Simulation summary

Formula  Space group  Functional  Result
LaYNiPd  Amm2  r2SCAN  formation energy -0.57 eV/atom
GdNi2Ga3  P6/mmm  r2SCAN  electrons per atom (filled shells, Gd 5d) 2.2; band centre from the Fermi level (filled shells, Gd 5d) -2.47 eV; electrons per atom (filled shells, Gd 4f) 7.0; band centre from the Fermi level (filled shells, Gd 4f) -5.09 eV; electrons per atom (filled shells, Ni 3d) 8.9; band centre from the Fermi level (filled shells, Ni 3d) -1.87 eV
Sc<sub>8</sub>O<sub>3</sub>N<sub>5</sub>  R-3m, no. 166  r2SCAN  interband ε2 (3 eV) 0.33; interband ε2 (5 eV) 3.3
Mg<sub>5</sub>IrAu<sub>2</sub>  Pbam, no. 55  r2SCAN  permittivity at 633 nm (ε1) -13; permittivity at 633 nm (ε2) 21
Sr<sub>4</sub>CuFe<sub>3</sub>O<sub>12</sub>  Im-3m, no. 229  HSE06  calculated band gap 0.00 eV
MnZrBr<sub>6</sub>  P-31c, no. 163  r2SCAN+U+rVV10  mean electron effective mass 4.60 m_e
Y<sub>5</sub>Ga<sub>2</sub>Sb  I4/mcm, no. 140  r2SCAN  field gradient Vzz (Ga) -4.95 ×10²¹ V/m²; field gradient's asymmetry (Ga) 0.17; quadrupole coupling size (Ga) 20.5 MHz; highest NQR line (Ga) 10.3 MHz; field gradient Vzz (Sb) -5.60 ×10²¹ V/m²; field gradient's asymmetry (Sb) 0.00
Ag<sub>4</sub>(SO<sub>4</sub>)Te  P2<sub>1</sub>3, no. 198  r2SCAN  volume 16.7 Å³/atom